Calculated properties

LiTlTeO3 [R3m, No. 160]
functional: r²SCAN
atomic volume: 18 Å3/atom

LiPdBi [F-43m, No. 216]
functional: isotropic Eliashberg theory in PBEsol
T_c (isotropic Migdal–Eliashberg): 0.9 K

cubic K2Sn2O3
functional: r2SCAN+rVV10, calibrated
¹¹⁹Sn isomer shift: 2.22 mm/s

KNa2Bi [Fm-3m, No. 225]
functional: r2SCAN+rVV10
atomic volume: 30 Å3/atom

LiBiS2 [C2/m, No. 12]
functional: r²SCAN
electronic dielectric constant: 11.45

AlSnF5 [P4, No. 75]
functional: r²SCAN
D_calc: 4.06 g/cm^3
energy relative to competing phases: 39 meV/atom
cohesive energy E_c: 4.81 eV atom⁻¹

TiNb3Hg [I4mm, No. 107]
functional: linear response in PBEsol
electron-phonon mass enhancement parameter λ: 0.98

NaPd2Si2 [I4/mmm]
functional: r²SCAN
atomic volume: 17 Å3/atom